Calculated properties

Crystal & Space group & System & Method & Remark & Valence band maximum below the vacuum level [eV] \\
\hline
Sn$_{3}$Se$_{3}$S & P2$_{1}$/m, no. 11 & 2D slab, 2-layer & DFT (LDA) & - & 5.03 \\
IrSF & - & 2D slab & DFT-HSE06 & doubtful & 6.60 \\
Cd$_{4}$HgSe$_{2}$Te$_{3}$ (010) & R3m, no. 160 & 4.5 Å thick layer & PBEsol+D3(BJ) & - & 5.53 \\
Cd$_{2}$ZnSeTe$_{2}$ (010) & Cm, no. 8 & 8.8 Å thick layer & DFT-HSE06 & - & 5.96 \\
GaAl$_{2}$B$_{2}$N$_{5}$ (010) & Imm2, no. 44 & 14.3 Å thick layer & r2SCAN+SOC & - & 4.26 \\
LiGaSi (110) & F$\bar{4}$3m, no. 216 & 22.6 Å thick layer & HISS & - & 4.37 \\
ordered ZnSe$_{0.5}$Te$_{0.5}$ (010) & Cm, no. 8 & 6.2 Å thick layer & DFT (LDA) & - & 5.56 \\
CaCdPH (11$\bar{2}$0) & P6$_{3}$mc, no. 186 & 10.5 Å thick layer & HISS & - & 4.91 \\
ordered CdS$_{0.4}$Se$_{0.6}$ (100) & Imm2, no. 44 & 4.2 Å thick layer & DFT-HSE06 & - & 6.43 \\
Sc2Bi2Sb2Te9 & - & neutral Sb-on-Sc antisite (site 1 of 2) in a sheet, 30-atom cell & DFT-HSE06 & doubtful & 5.52 \\
CaPdSeO$_{6}$ (11$\bar{2}$0) & P312, no. 149 & 5.0 Å thick layer & MS-PBEl & - & 6.58 \\
InSbSe3 & - & sheet & mBEEF & - & 5.50 \\
Rb$_{2}$PBr$_{5}$ (100) & I4mm, no. 107 & 19.3 Å thick layer & WC & - & 5.63 \\
ordered Sr$_{0.8}$Ca$_{0.2}$Te (110) & I4/mmm, no. 139 & 6.6 Å thick layer & DFT-PBEsol & - & 4.70 \\
ordered Rb$_{2}$S$_{0.5}$Se$_{0.5}$ (11$\bar{2}$0) & R$\bar{3}$m, no. 166 & 8.3 Å thick layer & DFT-HSE06 & - & 3.82 \\
ordered Ga$_{0.6}$Al$_{0.4}$Sb (100) & C2, no. 5 & 4.8 Å thick layer & DFT-HSE06 & - & 4.64 \\
ordered GaP$_{0.5}$Sb$_{0.5}$ (010) & Cm, no. 8 & 6.1 Å thick layer & PBEsol+D3(BJ) & - & 4.99 \\
Cu$_{2}$CrS$_{4}$ & - & V$_{Cr}^{×}$ in a sheet, 28-atom host supercell & vdW-DF2 & - & 5.87 \\
CdClI & P2$_{1}$/m, no. 11 & 2D slab, 3-layer & rVV10 & - & 6.43 \\
YLuO$_{3}$ (10$\bar{1}$1) & R$\bar{3}$, no. 148 & 9.3 Å thick layer & DFT-r2SCAN & - & 4.86 \\
SiTe$_{2}$ & P2$_{1}$/c, no. 14 & 2D slab, 2-layer & rVV10 & - & 5.11 \\
YScN$_{2}$ (010) & C2/m, no. 12 & 5.0 Å thick layer & DFT-r2SCAN & - & 2.82 \\
RbAuSeS$_{2}$ (010) & C2/c, no. 15 & 12.4 Å thick layer & DFT-HSE06 & - & 5.12 \\
ordered Sc$_{0.75}$Ga$_{0.25}$N (010) & C2/m, no. 12 & 6.2 Å thick layer & DFT-r2SCAN & - & 3.98 \\
Ba$_{3}$IrO$_{6}$ (010) & C2/m, no. 12 & 6.0 Å thick layer & DFT-HSE06 & not the ground state & 4.40 \\
HgSn$_{3}$SbP (010) & P2$_{1}$/m, no. 11 & 4.0 Å thick layer & DFT-PBEsol & - & 4.40 \\
CsPbAs (010) & R3m, no. 160 & 10.9 Å thick layer & DFT-PBEsol & - & 3.18 \\
K$_{2}$PbSSe (010) & P2$_{1}$/m, no. 11 & 8.6 Å thick layer & MVS & - & 3.87 \\
TeSe$_{2}$ & C2, no. 5 & 2D slab, 5-layer & DFT (LDA) & - & 5.26 \\
MgSn$_{3}$O$_{4}$ & - & 2D slab & DFT-HSE06 & - & 5.57 \\
SrMoF$_{6}$ (110) & I4/m, no. 87 & 13.0 Å thick layer & DFT-r2SCAN & - & 5.26 \\
Zn$_{5}$S$_{2}$SeTe$_{2}$ (010) & Cm, no. 8 & 8.1 Å thick layer & HSE12 & - & 6.40 \\